Simulation summary

BaCaCu2P2 (No. 164) by PET-OMat-S (machine-learned potential) -> wavenumber of the lowest-lying optical phonon at the Brillouin zone centre (negative if imaginary) 85.16 cm-1
CdMn2SnO6 (No. 146), at the lattice parameters of ZnMn2SnO6 by PBEsol -> wavenumber of the lowest-lying optical phonon at the Brillouin zone centre (negative if imaginary) 118.0 cm-1
ordered HfS1.5Se0.5 (No. 6) by rVV10 -> wavenumber of the lowest-lying optical phonon at the Brillouin zone centre (negative if imaginary) 53.80 cm-1
Y6BiO12 (No. 148), (11-20) biaxial strain, ε = -4.5% by r2SCAN -> wavenumber of the lowest-lying optical phonon at the Brillouin zone centre (negative if imaginary) 112.6 cm-1
Fe2CoPtNi2 (No. 99), (110) biaxial strain, ε = -2.4% by PBEsol -> wavenumber of the lowest-lying optical phonon at the Brillouin zone centre (negative if imaginary) 80.27 cm-1
Y3Zn2Ga (P-3m1) by PET-OMat-S (machine-learned potential) -> wavenumber of the lowest-lying optical phonon at the Brillouin zone centre (negative if imaginary) 84.99 cm-1
Zr2VFe3 (R-3m), at 8 GPa by PBEsol -> wavenumber of the lowest-lying optical phonon at the Brillouin zone centre (negative if imaginary) 150.4 cm-1
ordered Ca0.8Sr0.2O (No. 87) by PET-MAD-S 1.6 (machine-learned potential) -> wavenumber of the lowest-lying optical phonon at the Brillouin zone centre (negative if imaginary) 164.7 cm-1
Ba2YAlO5 (No. 74) by r2SCAN -> wavenumber of the lowest-lying optical phonon at the Brillouin zone centre (negative if imaginary) -68.31 cm-1
Ba2PbF6 (No. 71) by r2SCAN -> wavenumber of the lowest-lying optical phonon at the Brillouin zone centre (negative if imaginary) 28.80 cm-1, average electronic part of the relative permittivity 2.545, n_avg (long-wavelength limit, mean over directions) 1.595
BaLaSi2Ge2 (P-3m1) by PBEsol -> wavenumber of the lowest-lying optical phonon at the Brillouin zone centre (negative if imaginary) 73.52 cm-1, basal-plane resistivity due to electron-phonon scattering at 300 K 34.00 μΩ·cm, c-axis resistivity due to electron-phonon scattering at 300 K 95.79 μΩ·cm, λep 0.835, electron mean free path at 300 K 3.857 nm
Ba2SeH2 (No. 164) by LDA -> wavenumber of the lowest-lying optical phonon at the Brillouin zone centre (negative if imaginary) 74.74 cm-1